Calculations on InP (F-43m) with Te on 3.7% of the P sites (7.3×10²⁰ cm⁻³) (periodic array of neutral dopants, at the undoped r2SCAN+rVV10 lattice, no spin-orbit coupling) with LAK on r2SCAN geometries (remark: the same calculation in HSE06 missed its lab check) yield a theoretical band-gap change ΔEg for jellium electron doping of the pure host to the same carrier concentration of -0.006 eV. Calculations on adsorbed Cr(CO)₆ on a fluorinated monoclinic HfO₂ (1̄11) surface carrying 18.3 F atoms per nm² (adsorbed as the whole molecule, 0.76 per square nanometre) with RPBE-D3//r2SCAN+rVV10 (remark: not checked against measurements; the surface is metastable, as it has a lower form; a bond of the surface opens) yield an adsorption energy (negative if bound) of -0.30 eV. With HSE06-D3(BJ)//r2SCAN+rVV10 with a ωB97M-V cluster correction, we obtain for the reaction SiH3Cl(g) → SiH2Cl* + H* (dissociative adsorption) at two bonded surface atoms (bare Ge and bare Ge) on otherwise H-passivated Ge(110) surface (surface cell area 1.36 nm²) (remark: not checked against measurements) an adsorption energy of the reactant before it reacts (negative values mean binding) of -0.43 eV and an energy of reaction, from isolated reactants to product of -1.78 eV. Calculations on the reaction BuSH → SBu* + H* (by S-H scission, with the H going to the surface's O; BuSH = butanethiol) on ruthenium (0001) surface with an ordered (2×2) oxygen adlayer in hcp hollows at 1/4 monolayer coverage (1.01 nm² surface unit cell) with RPBE//r2SCAN+rVV10 (remark: not checked against measurements) yield an annealed-surface reaction energy, separated reactants to adsorbed products of -0.72 eV.